First-principles data

Within r²SCAN ΔSCF on HSE06 geometries, an O atom (bonded to 1 Si at 1.59 Å and 1 Zr at 2.01 Å with an angle of 160°; 0.1 Å into the amorphous ZrO2 from the SiO2/ZrO2 interface nearest the channel's lower face) in a stack of ZrO2-on-SiO2 dielectric stack on the (001) surface of silicon (remark: atoms' shifts narrowly missed their lab check; one small model of the interface; includes this model's interface dipole) is found to have an O 1s binding energy shift with respect to the average peak position within the amorphous SiO2 on the upper surface of the channel of -1.10 eV. The reaction Cu* + 2 Cl* + 2 HCOOH(g) → Cu vacancy + Cu(HCOO)2(g) + 2 HCl(g) at a top Cu atom (originally bonded to 4 Cl) on (001) CuCl2 (1.67 nm² cell) was studied in r²SCAN+rVV10 (remark: this method missed its lab check on which materials etch; a lower magnetic state may exist), where its ΔE_rxn per atom removed (overall reaction) equals 3.72 eV. Mg at the Σ3 (111)[1-10] symmetric tilt grain boundary in fcc Cu (substituting for Cu on the boundary plane, one solute atom per 0.66 nm²) was studied in DFT (r2SCAN) (remark: this method missed its lab check), where its segregation energy relative to a substitutional site in bulk Cu (negative = favorable segregation) equals 0.00 eV. Sc-substituted rutile TiO2 (8-f.u. supercell, 2 Sc_Ti, 1 oxygen vacancy) (lowest arrangement found, (110) film clamped to the lattice of MoO2, space group Cm, the ideal rutile cell's axes a ≤ b) was studied in DFT-LDA (remark: not checked against measurements; for one orientation of the dopants; undoped rutile TiO2 comes out much too soft; includes local shifts around the defects), where its average polar displacement of Ti along a equals 0.061 Å, its mean Ti polar displacement ⟨ub⟩ equals 0.094 Å, its c component of the average Ti polar displacement equals 0.000 Å and its ionic dipole moment per unit volume from formal charges equals 3.5 μC cm⁻². A C atom (in C9H24HfN3; bonded to 3 H and N; one of 3 alike) of the adsorbed product of the step O-H* + Hf(NEtMe)4 → O-Hf(NEtMe)3* + HNEtMe on Ge(100)-(2×1) slab with one OH at the same end of every dimer in a row and one H at the opposite end (coverage 0.78 per nm²) was studied in r²SCAN on r²SCAN+rVV10 geometries (remark: the product may have lower forms), where its ground-state partial charge on C from Bader analysis equals 0.40 e, its Bader charge on core-ionised C, counting the hole's positive charge equals -0.73 e, its number of electrons gained by the adsorbate on core-hole formation from Bader analysis, which overestimates the charge transfer equals 0.12 and its spread of the C 1s initial-state shifts across like atoms (highest minus lowest) equals 0.08 eV. Si2Cl6 adsorbed on Si(110), with one H on each top Si atom (coverage 0.80 per nm², intact) was studied in r²SCAN+rVV10, where its E_def,surf equals 0.01 eV, its adsorbate contribution to the deformation energy equals 0.07 eV, its interaction energy of the deformed adsorbate and surface equals -0.44 eV and its nonlocal dispersion contribution to the adsorption energy equals -0.34 eV. a complex of added H and an N dangling bond (two Si nearest neighbors) in the vicinity of the Si4O5N2/Si(001) interface (3.7 Å into the amorphous Si4O5N2 from interface 2) was studied in HISS (remark: one site in one model; shallow levels aren't counted; a lower structure may be missing), where its stable charge q for EV ≤ EF ≤ EC of Si equals 0.00 e. The reaction Si-O + HF → Si-F + H-O of one molecule with one Si-O bond in amorphous SiOCN with 11 at.% H (Si40O40N18C10H14 model) (at one 1.65 Å bond picked for a low transition state, with the attacked Si bonded to 1 O, 2 N and 1 C, and the leaving O to 2 Si at an angle of 121° to the bond, before the molecule comes) was studied in r²SCAN+rVV10 (remark: the glass is a bond-switching model), where its net charge on the attacked Si by Bader partitioning equals 3.05 e and its partial charge (Bader) on the leaving O equals -1.62 e. single Pd atom on freestanding pristine monolayer PtSe2 in the 1T phase was studied in RPBE on r²SCAN+rVV10 geometries (remark: not checked against measurements; may not be converged), where its ΔE‡ for passage through the sheet, relative to the landing site equals 2.33 eV. gaseous [BH2(vinyl)]2 was studied in PBE0-D3(BJ), where its total dipole moment equals 0.00 D, its E(HOMO) equals -7.61 eV, its calculated HOMO-LUMO energy gap equals 6.13 eV, its zero-point vibrational correction equals 347.7 kJ/mol, its entropy at 298 K and standard pressure equals 346 J/(mol K) and its wavenumber of the strongest IR-active mode in the harmonic approximation equals 1666 cm⁻¹. Within RPBE//rev-vdW-DF2, the reaction Rh(acac)(cod)* → Rh(cyclo[CH2CH2CHCHCH2CHCHCH])(acac)* + H* on Rh(211) (acac: acetylacetonate, cod: 1,5-cyclooctadiene) (remark: this method puts whole depositions too far uphill) is found to have a reaction energy E_rxn, non-interacting separate adsorbates of -1.10 eV. Within r²SCAN ΔSCF on r²SCAN+rVV10 geometries, a surface Hf atom (bonded to 6 O, and to O of the adsorbate; 3.1 Å below the adsorbate-free surface's top heavy atom) beside the adsorbed product of the step O-HfCl3* + H2O → O-HfCl2(OH)* + HCl (earlier: HfCl4 binds at O-H and loses Cl as HCl) on amorphous HfO2 bearing 6.7 OH groups per square nanometer (coverage 0.84 per nm²) (remark: its lab check passed, but had no case like this; one small patch, and a learned potential made the glass; its calibration, in a metal, may not carry over; the product may have lower forms; less sure for a transition metal in a compound) is found to have a binding energy Eb of the hafnium 4f7/2 level with respect to the vacuum level of the surface without adsorbates (calibrated to one measured line) of 21.13 eV. Within ωB97M-V//r²SCAN+rVV10, the reaction La(NMe3)* + 3 F* → La vacancy + LaF3(NMe3)(g) at a top La atom (originally bonded to 9 F) on (0001) LaF3 (1.33 nm² cell) (remark: not checked against measurements) is found to have an energy cost of releasing the etch product from the surface into the gas phase of 6.37 eV. Within transition-state theory on rev-vdW-DF2//r²SCAN+rVV10, the reaction Ru(cymene)(chd) → RuC16H20* + H* + H* (in which further bonds part too; Ru(cymene)(chd) = (1,3-cyclohexadiene)(p-cymene)ruthenium) on bare W(110) (1.13 nm² cell, gas at 10 Pa) (remark: this method missed its lab check on sticking probabilities; from a constrained structure, not a true saddle; other bonds change too; with estimated vibrations) is found to have a common logarithm of the rate coefficient for the reverse process (per second) at 250 °C of -18.1. Within r²SCAN+rVV10, a full inhibitor layer of pivalic acid (bound by tBuCOOH + OH* → C5H9O2* + H2O) on amorphous Al2O3 surface bearing 7.2 OH groups per nm² (1.11 nm² cell, 3.6 molecules per nm²) (remark: one patch of a glass that a learned potential made; the slab has a lower form) is found to have a highest occupied state of the slab referenced to the vacuum level of -6.00 eV and a vacuum-referenced conduction band minimum (CBM) of the slab of -1.34 eV. Substitutional H on the O site (HO) in monoclinic ZrO2 (on the 4e site with 3 Zr + 1 O neighbours at a mean 2.21 Å, with the pure elements as reservoirs) was studied in hybrid DFT (HSE06) (remark: not checked against measurements), where its formation energy (EF = Eg/2) equals 3.43 eV, its lowest-formation-energy charge state at midgap equals 1 e, its energy of formation for net charge +1 with the electron chemical potential at the VBM equals 0.80 eV, its energy of formation for net charge 0 with the electron chemical potential at the VBM equals 5.71 eV and its energy of formation for net charge -1 with the electron chemical potential at the VBM equals 10.84 eV. Within HSE06 on r²SCAN geometries, a Ga atom (bonded to 4 O; 3.41 Å from the defect) at an O vacancy (charge 0; the missing O was bonded to 1 In, 1 Ga and 2 Zn; nearest metals Ga at 1.7 Å, In at 1.8 Å, Zn at 2.5 Å, Zn at 2.6 Å and Ga at 3.4 Å) in amorphous InGaZnO4 (cooled at 270 K/ps) (remark: such values missed their lab check; a learned potential made the glass) is found to have a NQCC C_Q for Ga-71 of -10.1 MHz. The reaction HfCl4 → HfCl3* + Cl* (opening one of the surface's Si-O bonds) on alpha-cristobalite SiO2(101) with 4.9 surface Si-H sites/nm² (1.63 nm² cell) was studied in r²SCAN+rVV10, where its Hf–O bond length of the newly formed bond in the product equals 1.91 Å and its Cl–Si bond length of the newly formed bond in the product equals 2.03 Å. Within r²SCAN-D4//ωB97X-D3(BJ), the gas-phase dissociation Si(OMe)(OEt) → Si(OEt) + OCH3 (remark: not checked against measurements) is found to have a bond dissociation energy D_0 of 4.50 eV. Within transition-state theory on r²SCAN+rVV10, the reaction Ru(tmm)(CO)3 → Ru(tmm)(CO)2* + CO* (Ru(tmm)(CO)3 = tricarbonyl(trimethylenemethane)ruthenium) at a full inhibitor layer of benzotriazole (bound by benzotriazole → C6H5N3*; 1.9 per nm²) on clean Ru(0001) surface (1.57 nm² cell, gas at 10 Pa) (remark: not checked against measurements; from a constrained structure, not a true saddle; the inhibitors move aside, over an unknown barrier; with estimated vibrations) is found to have a lg(r_net / s⁻¹) per site, competing pathways excluded, T = 150 °C of 4.2, a lg(r_net / s⁻¹) per site, competing pathways excluded, T = 250 °C of 4.2 and a lg(r_net / s⁻¹) per site, competing pathways excluded, T = 350 °C of 4.1. Within ωB97M-V//ωB97X-D3(BJ), the gas-phase dissociation Lu(OH) → Lu + OH (remark: not checked against measurements; an atom's spin-orbit lowering may be too small) is found to have a bond dissociation energy D_0 of 6.00 eV. Within r²SCAN with semicore states, a Zn atom (bonded to 4 O at 1.95 to 2.04 Å) in amorphous In-Ga-Zn-O (In:Ga:Zn = 1:1:2) (defect-free, quenched sample 4) (remark: such values missed their lab check; a learned potential made the glass) is found to have a zinc-67 quadrupolar coupling C_Q of 18.3 MHz. wz-AlN containing Mg and Hf at overall cation-site fractions of 12.5% and 12.5%, with both dopants limited to every other (0001) cation layer (stress-free, Al36Mg6Hf6N48 cell) was studied in DFT (r2SCAN) (remark: the same calculation in r2SCAN+rVV10 missed its lab check), where its thickness-extensional coupling factor squared, k_t² equals 9.8 %. Within HSE06-D3(BJ)//r²SCAN+rVV10, the reaction Mo(CO)5* + H2 → Mo(CO)5(H2) (which leaves the surface) on amorphous MoO3 with 4.1 OH per nm² (a model of molybdenum's native oxide), carrying the product of Mo(CO)6 → Mo(CO)5* + CO (1.46 nm² cell) (remark: not checked against measurements; one patch of a glass that a learned potential made; the precursor's own reaction is doubtful) is found to have a reaction energy between isolated reactants and isolated products of 0.58 eV.